The model's 50 Zr atoms bonded to seven O in the monoclinic ZrO2(010) in a stack of stack of ZrO2 (monoclinic, (010) orientation) between TiN(001) electrodes with its oxygen content raised by 5.5 atoms/nm² was studied in PBEsol on r2SCAN geometries (remark: atoms' shifts narrowly missed their lab check; one small model of the interface; the shift's zero is unsure by a few tenths of an eV), where its average initial-state Zr 3d XPS shift from the mean binding energy in the monoclinic ZrO2(010) region 3–5.5 Å away from the metal equals 0.08 eV, its min ΔE_init(Zr 3d) relative to the mean binding energy 3–5.5 Å from the metal in monoclinic ZrO2(010) equals -0.14 eV and its maximum initial-state contribution to the Zr 3d chemical shift with respect to the average over monoclinic ZrO2(010) sites 3 to 5.5 Å from the metal equals 0.55 eV.